transition-state theory on RPBE//r2SCAN+rVV10 gives the etch step (*N)3Si(NH2) + HF(g) + HF(g) → (*N)2SiF(NH2) + *NH + HF(g) (HF breaking the Si-N back bond, with a second HF as the proton's relay) on (10-10) surface of β-Si3N4 terminated by NH2 (4.5 nm⁻²) and NH (4.5 nm⁻²) (1.32 nm² cell) (remark: r2SCAN+rVV10 missed its lab check on barriers; a higher saddle may lie on the way; a lower adsorbed state, with the proton already passed, may exist; a lower path may exist; a proton is already shared or passed in the adsorbed state; the saddle covers only a later part of the step) a decadic logarithm of the barrier-crossing rate constant in s⁻¹ from the adsorbed state at 25 °C of -20.7, a decadic logarithm of the barrier-crossing rate constant in s⁻¹ from the adsorbed state at 250 °C of -6.1 and a decadic logarithm of the barrier-crossing rate constant in s⁻¹ from the adsorbed state at 600 °C of 1.7. r2SCAN with spin–orbit coupling gives merenskyite (PdTe2) (r2SCAN structure) (remark: without dispersion, so weakly bound layers or chains may lie too far apart) a ⟨vF⟩ of 7.47 ×10⁵ m/s. r2SCAN predicts that the Al_Hf–Va_O center in monoclinic HfO2 (charge +1, on the O site with 3 Hf at 2.04 to 2.14 Å) (remark: such values missed their lab check) has a ΔEB(O 1s) w.r.t. perfect bulk (initial-state approx., 1 atom, 4.9 Å from defect center) of 0.43 eV, a ΔEB(O 1s) w.r.t. perfect bulk (initial-state approx., 1 atom, 5.0 Å from defect center) of 0.43 eV and a ΔEB(O 1s) w.r.t. perfect bulk (initial-state approx., 1 atom, 5.2 Å from defect center) of 0.56 eV. ωB97M-V//ωB97X-D3(BJ) gives the gas-phase ligand exchange WH2Cp2 + Al(CH3)3 → WH2(CH3)Cp + Al(CH3)2Cp a quantum tunnelling correction factor at 100 °C from the Eckart model for the highest transition state of 1, a quantum tunnelling correction factor at 200 °C from the Eckart model for the highest transition state of 1, a quantum tunnelling correction factor at 300 °C from the Eckart model for the highest transition state of 1 and a quantum tunnelling correction factor at 400 °C from the Eckart model for the highest transition state of 1. HSE06 predicts that O vacancy in amorphous Ga–Zn–O with a cation ratio Ga:Zn of 1:5 (mean over 10 sites with 4 Zn around the O site, Fermi level at the conduction band minimum, against ½O2) (remark: a learned potential made the glass; not checked against measurements) has a formation energy in charge state 0 of 3.41 eV. r2SCAN-D4//ωB97X-D3(BJ) gives the gas-phase dissociative ionization e⁻ + Nb(NMe2) → Nb + NMe2⁺ + 2 e⁻ (remark: not checked against measurements; a ground state's spin is unsure; the ion is taken intact, though it has a lower isomer) a thermodynamic threshold energy at 0 K of 11.95 eV. r2SCAN gives Si at the coincidence interface of Mo(110) with bcc Ta(110) (substituting on the most open Mo site, one solute atom per 0.63 nm², matched at 9:8 surface cells, rotated by 19.5°, Ta strained by 1.1% and 1.1%) (remark: not checked against measurements; an idealized interface, with no sites tried inside the Ta; an atom of the conductor has entered the other material) a segregation energy from substitutional solution in bulk molybdenum (negative when the solute is bound) of -0.97 eV. transition-state theory on rev-vdW-DF2//r2SCAN+rVV10 predicts that the reaction C6H5S* + H2 → PhSH + H* at a full inhibitor layer of benzenethiol (bound by PhSH + OH* → C6H5S* + H2O; 2.7 per nm²) on amorphous Al2O3 with 7.2 OH per nm² (1.11 nm² cell, gas at 10 Pa) (remark: r2SCAN+rVV10 missed its lab check on layers' densities and losses; a higher saddle may lie on the way; includes a surface proton's move; one patch of a glass that a learned potential made; other bonds change too; the loss may only thin the layer; the reference surface relaxed to a lower form; the slab has a lower form) has a log10(net TOF / s⁻¹) at 150 °C, without competing reactions of -13.5, a log10(net TOF / s⁻¹) at 250 °C, without competing reactions of -10.5, a log10(net TOF / s⁻¹) at 350 °C, without competing reactions of -8.4 and a log10(net TOF / s⁻¹) at 450 °C, without competing reactions of -7.0. r2SCAN+rVV10//rev-vdW-DF2 predicts that adsorbed CH3N(C)CH2CH(CH2)O on Ni(111) (remark: the same calculation in rev-vdW-DF2 missed its lab check) has a formation energy referenced to gas-phase CH4, NH3, H2O and H2 of 5.51 eV. r2SCAN predicts that Al at the Σ5 (001) twist GB in fcc Ir (one solute atom per 0.74 nm²) (remark: this method missed its lab check) has a lowest segregation energy, referenced to a substitutional site in bulk Ir (negative values favour segregation) of -0.20 eV. r2SCAN gives a Zn atom (neighbours O at 1.92, 1.95 and 2.02 Å; H at 1.65 Å; nearest metal Zn at 2.99 Å; 1.65 Å from the defect) at an O vacancy holding one H (charge -1; as H on metal; the missing O was bonded to 1 In, 2 Ga and 1 Zn; nearest metals Ga at 1.7 Å, Ga at 1.7 Å, Zn at 1.9 Å, In at 2.6 Å and Ga at 3.2 Å) in amorphous oxide with a metal composition of In:Ga:Zn = 1:3:6 (remark: such values missed their lab check; a learned potential made the glass; metals trap two of the electrons, and in HSE06 such forms are almost never as stable as charge +1; the sign means little, as η is near 1) a QCC C_Q for Zn-67 of 13.8 MHz and an EFG asymmetry parameter η of 0.94. LAK on r2SCAN geometries gives an In atom (bonded to 5 O and 1 H; to 6 O without the defect; 2.37 Å from the defect) at interstitial H (charge -1; as H on metal; nearest metals Zn at 1.8 Å, In at 2.0 Å, In at 2.4 Å, Ga at 2.7 Å and Ga at 2.7 Å) in amorphous phase of InGaZnO4 (3 K/ps quench) (remark: such values missed their lab check, which had only other elements; a learned potential made the glass; usually not the lowest form at this charge) a ¹¹⁵In C_Q of 241 MHz.